Calculated properties

polar o-Hf0.5Zr0.5O2 co-doped with cation-site Ta (12.5%) and anion-site N (6.25%), zero external stress, one Hf14Zr14Ta4O60N4 SQS supercell, one domain, index 1 for the long axis and 3 for the polar axis, pointing along P relative to fluorite by DFT-r2SCAN (remark: not checked against measurements) -> elastic stiffness C44 91 GPa, elastic stiffness C55 88 GPa, elastic stiffness C66 128 GPa
Sr-substituted polar orthorhombic Hf0.5Zr0.5O2 with Sr on 6.25% of cation sites and 3.12% of the O sites vacant to compensate it, (001) film, +2% biaxial strain, Hf15Zr15Sr2O62 SQS cell, single domain, axis 1 = long axis, axis 3 ∥ P (fluorite reference) by DFT (LDA) (remark: not checked against measurements) -> elastic stiffness C44 81 GPa, elastic stiffness C55 69 GPa, elastic stiffness C66 92 GPa
polar orthorhombic (Pca21) HfO2 with La on 12.5% of the cation sites and compensating vacancies on 3.12% of the O sites, with the dopants filling adjacent cation planes in turn, normal to the polar phase's a axis, stress-free, Hf28La4O62 cell, single domain, axis 1 the long one and 3 along the polarization as counted from fluorite by r²SCAN+rVV10 (remark: not checked against measurements) -> elastic stiffness C44 77 GPa, elastic stiffness C55 75 GPa, elastic stiffness C66 98 GPa